Calculated properties

CoGe in F-43m by GGA-PBE -> electronic density of states near the Fermi level (within about 0.2 eV) 0.671 states/eV per atom, avg. Fermi velocity vF 4.829 10⁵ m/s, structural energy difference relative to the P213 form 694.7 meV atom⁻¹
MnFe2Ni2 in P4/mmm, #123, uniaxial ε_[001] = -2.25%, ε⊥ = 0 by GGA-PBE (remark: doubtful) -> electronic density of states near the Fermi level (within about 0.2 eV) 1.021 states/eV per atom, near-EF spin polarization 16.02 %, maximum atom-resolved spin moment 2.594 μ_B, strain energy per atom 5.305 meV atom⁻¹, longitudinal stress in uniaxial tension (+) or compression (−) -6.812 GPa
Co2NiSi6 in P-3m1, +1.2% biaxial strain in the (11-20) plane by GGA-PBE -> electronic density of states near the Fermi level (within about 0.2 eV) 0.237 states/eV per atom, strain energy per atom 3.419 meV atom⁻¹, average in-plane stress (σxx + σyy)/2 (tensile > 0) 3.625 GPa
Pb2ZrNbO6 in P4mm by r²SCAN+rVV10 -> electronic density of states near the Fermi level (within about 0.2 eV) 0.257 states/eV per atom